Relaxed structures from a DFT study of these cases:
- a Si dangling bond (backed by three N) with added F near the interface of Si3N4 on GaN(1-100)
- a Si dangling bond (backed by three N) near the interface of Si3N4 on GaN(1-100)

They can include metastable forms and reference structures, such as a clean host or a free molecule. Learned potentials proposed many of the starting structures, and made any amorphous part.

A periodic cell (FGa80H18N150Si50, charge -1), relaxed in HSE06:
299
Lattice="12.7344 0 0 0 10.3688 0 -0.7444 -0.0573 24.4299" pbc="T T T"
Ga 4.685 2.414 0.434
Ga 7.779 2.594 0.442
Ga 10.93 2.428 0.518
N 4.558 4.464 0.539
Ga 1.461 2.508 0.644
N 1.421 9.597 0.63
N 1.287 4.563 0.71
N 7.691 4.611 0.706
N 10.832 9.683 0.692
N 10.821 4.449 0.763
N 4.727 9.688 0.841
Ga 1.268 7.673 0.905
Ga 4.546 7.747 0.91
Ga 7.707 7.709 0.947
Ga 10.83 7.718 0.927
N 7.761 9.647 0.975
N 9.331 1.946 1.545
Ga 12.533 10.326 1.513
N 3.09 1.925 1.59
N 12.535 1.912 1.552
N 6.25 1.988 1.579
Ga 2.953 5.13 1.573
Ga 3.026 10.332 1.625
Ga 9.345 0.007 1.731
Ga 6.1 5.127 1.682
Ga 9.273 5.136 1.741
Ga 12.435 5.138 1.696
Ga 6.211 0.051 1.78
N 2.911 7.08 1.751
N 6.095 7.064 1.831
N 9.273 7.075 1.877
N 12.404 7.094 1.856
Ga 12.519 2.537 3.428
Ga 3.02 2.557 3.435
Ga 6.179 2.57 3.448
Ga 9.336 2.555 3.44
N 2.969 4.512 3.443
N 12.522 9.717 3.424
N 6.127 4.511 3.511
N 12.489 4.489 3.518
N 2.976 9.699 3.47
N 9.303 4.496 3.553
Ga 2.937 7.733 3.561
Ga 6.125 7.751 3.611
Ga 9.307 7.751 3.644
Ga 12.474 7.758 3.62
N 6.163 9.715 3.581
N 9.352 9.714 3.553
N 1.398 1.931 4.366
N 4.589 1.933 4.408
N 7.758 1.934 4.412
N 10.934 1.927 4.392
Ga 1.371 5.139 4.402
Ga 4.534 5.155 4.429
Ga 1.376 10.346 4.375
Ga 4.55 10.349 4.436
Ga 10.959 10.346 4.421
Ga 10.908 5.141 4.462
Ga 7.714 5.154 4.462
N 1.352 7.099 4.482
N 4.522 7.109 4.494
N 7.707 7.106 4.528
N 10.897 7.098 4.536
Ga 7.758 10.354 4.466
Ga 1.389 2.56 6.231
N 1.378 9.704 6.227
Ga 4.574 2.572 6.258
Ga 7.75 2.568 6.268
Ga 10.937 2.554 6.256
N 1.383 4.514 6.255
N 4.554 4.524 6.272
N 7.724 4.517 6.295
N 10.914 4.505 6.299
Ga 1.366 7.743 6.303
Ga 10.907 7.74 6.346
Ga 4.542 7.754 6.317
Ga 7.72 7.75 6.342
N 4.546 9.712 6.268
N 7.753 9.707 6.283
N 10.953 9.7 6.263
Ga 6.15 -0.011 7.166
N -0.194 1.92 7.185
N 2.976 1.937 7.184
N 6.157 1.944 7.209
N 9.347 1.925 7.194
Ga -0.212 5.136 7.196
Ga 9.314 5.143 7.228
Ga 2.967 5.157 7.206
Ga 6.138 5.162 7.225
N 2.953 7.112 7.225
N 6.126 7.118 7.248
N 9.306 7.097 7.248
N 12.512 7.094 7.221
Ga -0.191 10.334 7.187
Ga 2.953 10.35 7.176
Ga 9.355 10.339 7.173
Ga -0.184 2.536 9.05
Ga 2.987 2.587 9.035
N -0.203 4.489 9.032
Ga -0.236 7.726 9.047
N -0.176 9.684 9.023
N 2.966 9.716 9.008
N 6.156 9.729 8.976
N 9.349 9.683 8.982
Ga 6.167 2.596 9.068
Ga 9.351 2.554 9.051
N 2.99 4.537 9.052
N 6.149 4.54 9.064
N 9.298 4.503 9.066
Ga 9.288 7.727 9.081
Ga 2.959 7.758 9.051
Ga 6.135 7.772 9.082
Ga 4.572 0.038 9.873
Ga 7.761 -0.016 9.876
N 10.896 7.049 9.938
Ga 10.941 10.29 9.91
N 1.425 1.912 9.992
N 7.766 1.948 9.995
N 10.956 1.878 9.967
N 4.559 1.998 10.009
Ga 1.384 5.135 9.966
Ga 10.918 5.095 9.952
Ga 4.581 5.181 10.024
Ga 7.713 5.158 10.05
N 1.359 7.097 9.951
N 4.538 7.134 9.992
N 7.698 7.11 10.042
Ga 1.404 10.325 9.995
N 7.768 9.687 11.64
N 4.623 9.788 11.642
N 10.955 9.585 11.686
Ga 1.472 2.526 11.844
Ga 10.989 2.457 11.83
N 10.912 4.399 11.752
N 1.416 4.471 11.784
Ga 10.84 7.643 11.765
Ga 1.309 7.737 11.763
Ga 4.494 7.832 11.802
Ga 7.808 2.599 11.863
Ga 4.573 2.678 11.882
N 4.617 4.624 11.888
N 7.664 4.551 11.908
Ga 7.659 7.765 11.908
N 1.444 9.695 11.853
Ga 6.235 0.047 12.55
N 6.183 1.97 12.648
N -0.293 6.959 12.625
Ga 9.37 10.144 12.625
Ga -0.225 4.957 12.715
N 2.865 7.108 12.715
Ga -0.219 10.244 12.749
Ga 3.148 -0.023 12.772
N 9.395 1.737 12.78
N -0.082 1.846 12.751
Ga 9.341 4.959 12.789
Ga 2.949 5.174 12.773
N 9.279 6.941 12.766
N 6.011 7.379 12.945
N 3.045 1.942 12.986
Ga 6.124 5.313 13.061
H 6.175 2.146 13.653
N 3.856 9.175 14.13
H 11.972 9.866 14.135
Si 2.687 7.992 14.247
N 8.977 9.19 14.205
N -0.298 4.029 14.347
Si -0.283 7.409 14.294
N 9.31 3.882 14.363
N 3.164 4.371 14.426
Si 5.462 8.57 14.382
N 6.391 9.977 14.372
Si 9.599 2.193 14.503
Si -0.082 2.372 14.468
Si 9.287 7.534 14.451
N 1.065 8.443 14.609
Si 2.919 2.685 14.673
N 6.014 5.03 14.999
N 10.896 7.489 14.959
N 11.182 1.768 15.11
Si 7.898 10.041 15.189
N 1.416 2.14 15.408
N 0.321 6.263 15.389
Si 4.469 4.465 15.547
N 8.424 6.321 15.491
H 11.179 0.864 15.563
N 8.608 1.23 15.609
N 2.895 7.189 15.722
N 4.276 2.7 15.816
Si -0.348 4.815 15.848
N 5.572 7.606 15.785
Si 9.184 4.681 15.853
H 10.955 7.263 15.945
Si 6.755 6.331 16.054
Si 1.28 7.431 16.092
H 7.326 3.532 16.509
N 10.787 4.838 16.501
N 7.707 9.039 16.543
H 6.722 8.864 16.714
Si 4.195 7.183 16.761
N 8.275 3.554 16.876
N 2.28 0.129 16.989
N 4.28 5.42 17.002
H 1.57 4.892 17.146
Si 1.645 1.73 17.173
Si 8.683 1.88 17.282
N 0.634 4.517 17.25
Si 4.445 2.249 17.475
N 0.754 8 17.541
H 9.925 9.77 17.541
Si 1.034 9.697 17.801
N 6.629 6.265 17.911
Si 8.558 9.471 17.942
N 12.024 9.939 17.908
N 4.839 0.656 18.005
Si 10.885 5.315 18.115
N 2.862 2.537 18.152
N 5.639 3.326 18.232
N 3.844 8.112 18.18
N 7.789 0.685 18.267
N 0.241 2.002 18.271
N 10.126 2.116 18.266
Si 5.376 5.109 18.27
N 10.917 7.002 18.283
Si 12.052 8.219 18.449
Si 3.458 9.902 18.479
Si 11.518 1.039 18.696
Si 0.379 3.689 18.735
H 2.348 6.146 18.801
Si 6.255 0.313 18.99
N 9.349 5.113 18.963
N 8.536 8.07 18.954
Si 6.93 7.527 19.241
N 11.583 4.206 19.252
N 6.176 9.025 19.282
N 1.877 9.796 19.255
Si 9.966 3.505 19.403
Si 9.573 6.812 19.386
Si 3.395 6.954 19.425
N 4.739 5.81 19.736
Si 5.827 2.769 19.886
Si 2.767 2.867 19.871
N 1.575 4.159 19.935
H 7.491 4.417 19.929
H 5.372 8.94 19.891
N -0.26 8.317 20.086
F 4.029 10.035 20.097
N 11.035 0.453 20.356
N 6.175 1.209 20.503
N 4.333 3.204 20.512
Si 1.372 8.833 20.515
N 6.936 3.886 20.603
N 2.687 7.717 20.81
N 9.427 2.82 20.92
H 12.053 3.32 20.941
N 2.063 1.789 20.973
N 9.955 6.845 21.021
N 6.869 7.245 20.972
Si 4.783 4.743 21.121
H 2.588 0.954 21.176
H 10.668 6.148 21.245
Si 11.819 9.485 21.164
H 6.837 6.282 21.265
Si 10.591 1.695 21.548
Si 1.749 4.944 21.488
N 12.061 2.527 21.574
N 0.641 9.698 21.833
Si 8.006 3.233 21.871
N 3.349 5.133 21.901
Si 0.93 2.283 22.139
Si 5.895 1.014 22.271
N 1.154 6.331 22.415
Si 9.745 7.805 22.385
Si 6.91 8.268 22.42
H 11.547 3.882 22.469
Si 2.582 7.434 22.512
N 10.93 9.042 22.53
N 8.485 9.017 22.647
N 1.198 3.868 22.673
N 5.579 4.835 22.699
N 5.74 9.596 22.674
N 7.111 2.11 22.918
N 8.444 4.588 22.868
N 11.441 4.819 22.885
N 2.673 9.164 23.106
N 10.109 1.306 23.192
N 4.434 1.256 23.297
Si 0.321 5.14 23.439
Si 4.071 5.278 23.433
Si 1.192 10.044 23.38
Si 9.8 10.006 23.381
Si 6.992 5.33 23.52
Si 4.175 9.926 23.505
N 0.989 1.35 23.553
Si 9.94 5.143 23.588
N 6.874 7.027 23.631
N 9.867 6.805 23.739
N 3.732 6.91 23.666
H -0.012 6.84 24.076
H 6.95 9.842 24.419

A periodic cell (FGa80H18N150Si50, charge -1), relaxed in HSE06:
299
Lattice="12.7344 0 0 0 10.3688 0 -0.7444 -0.0573 24.4299" pbc="T T T"
Ga 4.661 2.431 0.448
Ga 7.761 2.607 0.436
Ga 10.915 2.423 0.522
N 4.549 4.474 0.54
N 1.403 9.599 0.645
Ga 1.443 2.511 0.654
N 1.279 4.567 0.714
N 7.677 4.627 0.688
N 10.813 9.675 0.695
N 10.809 4.444 0.77
Ga 1.255 7.675 0.911
Ga 7.695 7.714 0.939
Ga 10.816 7.716 0.938
Ga 4.535 7.755 0.91
N 4.707 9.7 0.858
N 7.746 9.653 0.98
N 9.312 1.95 1.543
Ga 12.514 10.328 1.517
N 3.073 1.935 1.599
N 12.519 1.913 1.559
N 6.235 1.999 1.578
Ga 2.944 5.139 1.576
Ga 3.008 10.342 1.637
Ga 9.33 0.012 1.732
Ga 6.094 5.139 1.677
Ga 9.256 5.142 1.736
Ga 12.422 5.139 1.698
Ga 6.2 0.061 1.787
N 2.902 7.088 1.754
N 6.084 7.075 1.83
N 9.253 7.08 1.882
N 12.394 7.094 1.861
Ga 12.509 2.544 3.432
Ga 3.011 2.568 3.441
Ga 6.171 2.583 3.448
Ga 9.326 2.564 3.437
N 2.963 4.522 3.444
N 12.513 9.724 3.429
N 6.121 4.523 3.508
N 9.294 4.504 3.55
N 12.483 4.496 3.521
N 2.967 9.708 3.478
Ga 2.93 7.744 3.564
Ga 6.118 7.762 3.61
Ga 9.295 7.76 3.646
Ga 12.466 7.765 3.623
N 6.155 9.726 3.586
N 9.342 9.724 3.555
Ga 4.542 -0.008 4.44
N 1.39 1.941 4.368
N 4.581 1.945 4.408
N 7.749 1.946 4.411
N 10.924 1.936 4.391
Ga 1.365 5.15 4.402
Ga 4.529 5.167 4.427
Ga 1.367 10.356 4.379
Ga 10.95 10.356 4.422
Ga 7.75 -0.003 4.468
Ga 7.707 5.166 4.461
Ga 10.899 5.151 4.459
N 1.346 7.109 4.484
N 4.516 7.121 4.496
N 7.697 7.117 4.532
N 10.888 7.108 4.537
Ga 1.387 2.573 6.231
N 1.379 9.716 6.229
Ga 4.572 2.587 6.257
Ga 7.747 2.583 6.266
Ga 10.933 2.568 6.253
N 1.384 4.527 6.254
N 4.553 4.539 6.271
N 7.721 4.531 6.293
N 10.911 4.519 6.296
Ga 1.365 7.756 6.304
Ga 4.54 7.769 6.319
Ga 7.717 7.765 6.344
Ga 10.904 7.753 6.346
N 4.544 9.725 6.27
N 7.749 9.72 6.285
N 10.95 9.713 6.264
Ga 2.954 -0.005 7.181
Ga 6.147 0.004 7.166
Ga 9.352 -0.014 7.172
N -0.196 1.934 7.179
N 9.344 1.941 7.19
N 2.975 1.952 7.184
N 6.155 1.96 7.208
Ga -0.212 5.152 7.19
Ga 2.967 5.172 7.204
Ga 6.136 5.178 7.223
Ga 9.312 5.159 7.225
N 2.951 7.127 7.229
N 9.304 7.113 7.249
N 12.511 7.108 7.221
Ga -0.191 10.348 7.183
N 6.124 7.133 7.251
Ga -0.179 2.554 9.04
Ga 2.993 2.603 9.033
Ga 9.353 2.573 9.046
N -0.197 4.506 9.023
N 2.995 4.553 9.05
Ga -0.23 7.744 9.047
N -0.166 9.7 9.018
N 2.976 9.732 9.015
N 6.156 9.745 8.975
N 9.35 9.702 8.982
Ga 6.169 2.614 9.066
N 9.302 4.522 9.063
N 6.15 4.558 9.061
Ga 9.293 7.746 9.082
Ga 2.963 7.775 9.056
Ga 6.138 7.79 9.084
Ga 7.759 0.006 9.873
Ga 4.582 0.054 9.885
Ga 10.926 5.117 9.941
N 10.902 7.07 9.937
Ga 10.949 10.311 9.895
N 1.429 1.928 9.984
N 10.961 1.897 9.952
N 4.564 2.015 10.013
N 7.768 1.969 9.99
Ga 1.387 5.154 9.958
Ga 4.584 5.199 10.022
Ga 7.716 5.179 10.043
N 1.363 7.115 9.956
N 7.703 7.131 10.043
N 4.543 7.153 9.999
Ga 1.411 10.34 9.994
N 7.767 9.713 11.636
N 10.928 4.424 11.737
N 10.974 9.606 11.666
N 4.645 9.809 11.659
Ga 1.478 2.546 11.83
Ga 11.001 2.482 11.812
N 1.423 4.491 11.774
Ga 10.853 7.665 11.767
Ga 1.319 7.753 11.772
Ga 4.508 7.853 11.809
Ga 7.817 2.621 11.857
Ga 4.584 2.694 11.883
N 4.621 4.642 11.886
N 7.669 4.574 11.899
Ga 7.677 7.791 11.91
N 1.46 9.71 11.854
Ga 6.257 0.066 12.591
N -0.284 6.978 12.638
Ga 9.386 10.179 12.587
N -0.072 1.86 12.732
N 6.195 1.991 12.659
Ga -0.215 4.974 12.713
N 2.879 7.134 12.73
Ga -0.211 10.26 12.736
Ga 3.161 -0.011 12.775
N 9.411 1.767 12.752
Ga 9.354 4.994 12.765
Ga 2.951 5.197 12.762
N 9.293 6.968 12.765
N 3.048 1.955 12.979
Ga 6.133 5.332 13.046
N 6.027 7.399 12.95
H 6.199 2.19 13.659
H 11.999 9.869 14.124
N 3.883 9.197 14.151
N 9.018 9.23 14.153
N 9.351 3.917 14.324
N -0.258 4.034 14.339
Si -0.274 7.415 14.313
Si 2.701 8.019 14.266
N 3.14 4.379 14.412
Si 5.497 8.578 14.392
N 6.438 9.979 14.425
Si 9.622 2.227 14.475
Si -0.071 2.373 14.45
Si 9.297 7.577 14.456
N 1.075 8.448 14.633
Si 2.898 2.692 14.651
N 5.992 5.033 14.981
N 10.902 7.493 14.978
N 11.197 1.781 15.085
Si 7.996 10.077 15.204
N 1.422 2.109 15.401
N 0.337 6.261 15.402
Si 4.446 4.48 15.521
N 8.417 6.335 15.464
H 11.172 0.885 15.553
N 8.633 1.289 15.569
N 2.915 7.222 15.741
N 4.256 2.709 15.794
Si 9.2 4.714 15.811
Si -0.333 4.806 15.848
N 5.614 7.616 15.802
Si 6.758 6.298 16.05
H 10.952 7.251 15.961
Si 1.29 7.432 16.111
H 7.332 3.576 16.359
N 10.798 4.816 16.487
N 7.948 9.073 16.547
H 7.017 8.665 16.565
N 8.249 3.63 16.798
Si 4.227 7.163 16.764
H 5.188 0.217 16.93
N 2.228 0.057 16.995
N 4.232 5.397 16.989
Si 1.611 1.672 17.163
Si 8.607 1.955 17.244
N 0.642 4.461 17.248
H 1.567 4.869 17.175
Si 4.391 2.324 17.445
N 0.73 7.965 17.566
N 4.803 0.601 17.797
Si 0.961 9.664 17.834
N 6.56 6.239 17.89
N 11.951 9.875 17.908
N 7.562 0.979 18.144
Si 10.877 5.224 18.122
N 10.079 2.085 18.245
N 2.845 2.455 18.177
N 5.581 3.324 18.23
N 3.89 8.084 18.192
Si 8.241 9.428 18.199
N 0.212 1.932 18.251
Si 5.332 5.093 18.259
N 10.936 6.888 18.349
Si 3.386 9.808 18.436
H 9.612 9.928 18.369
Si 12.008 8.151 18.467
Si 11.432 0.982 18.676
Si 0.37 3.622 18.727
H 2.332 6.17 18.831
N 6.58 9.141 18.847
Si 6.226 0.359 18.974
N 9.339 4.992 18.968
N 8.524 7.827 18.987
Si 6.881 7.53 19.229
N 11.581 4.117 19.257
N 1.856 9.76 19.273
Si 9.955 3.423 19.41
Si 9.569 6.664 19.437
Si 3.401 6.953 19.454
N 4.71 5.774 19.739
Si 2.756 2.833 19.895
Si 5.843 2.771 19.875
N 1.568 4.12 19.932
H 7.497 4.426 19.933
F 4.156 10.031 19.899
N -0.283 8.299 20.1
N 11.033 0.448 20.375
N 6.097 1.195 20.496
N 4.33 3.171 20.511
Si 1.341 8.804 20.537
N 6.944 3.869 20.588
N 2.691 7.729 20.829
N 9.414 2.775 20.939
H 12.034 3.284 20.938
N 2.045 1.762 20.994
N 6.632 7.393 20.958
Si 4.75 4.704 21.122
N 9.94 6.742 21.077
H 2.565 0.931 21.223
Si 11.793 9.469 21.172
H 10.663 6.073 21.347
H 6.159 6.562 21.267
Si 1.729 4.927 21.484
Si 10.583 1.672 21.571
N 12.042 2.522 21.609
Si 7.999 3.225 21.869
N 3.328 5.102 21.906
N 0.615 9.673 21.853
Si 0.909 2.275 22.157
Si 5.837 1.037 22.286
N 1.145 6.325 22.409
Si 9.713 7.773 22.385
Si 6.859 8.319 22.425
H 11.538 3.882 22.474
Si 2.565 7.445 22.526
N 10.899 9.012 22.528
N 8.459 9.008 22.627
N 1.183 3.862 22.679
N 5.566 4.854 22.678
N 5.711 9.645 22.728
N 7.074 2.117 22.907
N 8.435 4.577 22.869
N 11.43 4.818 22.899
N 2.655 9.171 23.122
N 10.095 1.284 23.209
N 4.375 1.287 23.304
Si 0.31 5.138 23.443
Si 4.057 5.279 23.43
Si 1.167 10.039 23.396
Si 9.778 9.984 23.381
Si 6.987 5.35 23.491
Si 4.143 9.953 23.532
N 0.969 1.344 23.568
Si 9.925 5.137 23.596
N 6.844 7.046 23.615
N 3.717 6.91 23.666
N 9.831 6.797 23.76
H -0.009 6.851 24.072
H 6.923 9.859 24.427
